Computed values

Task: estimate the r2SCAN+U result for Li4Mn3Fe3Sb2O16 (P1).
Answer: K0 145 GPa

Q: What does r²SCAN give for Y3VO6 (Cmc2_1, No. 36)?
A: The volume per atom is 13.4 Å3/atom.

Task: estimate the anisotropic Eliashberg theory in r2SCAN result for Tc2Si (Pnma, No. 62) (spin-orbit: if heavy).
Answer: superconducting transition temperature from anisotropic Eliashberg theory in r2SCAN, including any correction for spin-orbit coupling 7.5 K

Task: estimate the r²SCAN result for ZrSi2-type LuGe2.
Answer: second-largest principal plasma energy ħω_p as a fraction of the largest 0.88, solar-weighted absorptance of a planar surface 37 %, visible light transmission (VLT) at 10 nm film thickness 31.4 %, Q_LSP (−ε′/ε″) at 555 nm 0.18, power reflection coefficient at 555 nm 52 % and 555 nm reflectivity contrast between light polarizations 11 points

Task: estimate the linear response in r2SCAN result for Sr2Mg16In (Cm, No. 8) (spin-orbit: if heavy).
Answer: electron-phonon coupling constant λ 0.26

Task: estimate the r²SCAN result for NbV2S (Cmcm).
Answer: shear modulus μ 100 GPa and Young's modulus 258 GPa

Task: estimate the r2SCAN+rVV10 result for NaLa(CO3)2 (Pmc2_1, No. 26).
Answer: magnetic moment 0.00 μ_B/atom

Q: What does r²SCAN give for Ti7Ni6 (R-3m, No. 166) (remark: the magnetic order is undecided)?
A: The largest atom-resolved magnetic moment is 0.57 Bohr magnetons, the μ_0M_s is 0.20 T, the abs(P(EF)) is 18 % and the lowest energy among non-FM spin configurations, referenced to FM is 2 meV per magnetic atom.